Q: What does r2SCAN meta-GGA give for tetragonal O1 S1 U1 (space group P4/nmm, #129)?
A: The plasma frequency is 0.37 eV, the rms Fermi velocity is 1.80 ×10⁵ m/s, the resistivity times mean free path is 700 ×10⁻¹⁶ Ω m², the lowest plasma frequency is 0.12 eV, the highest plasma frequency is 0.45 eV and the resistivity times mean free path along best axis is 490 ×10⁻¹⁶ Ω m².

Task: estimate the r2SCAN meta-GGA result for rhombohedral Ni2 Pt1 Si4 (space group R-3m, #166).
Answer: plasma frequency 6.39 eV, rms Fermi velocity 9.20 ×10⁵ m/s, resistivity times mean free path 11.3 ×10⁻¹⁶ Ω m², lowest plasma frequency 4.19 eV, highest plasma frequency 7.24 eV and resistivity times mean free path along best axis 8.84 ×10⁻¹⁶ Ω m²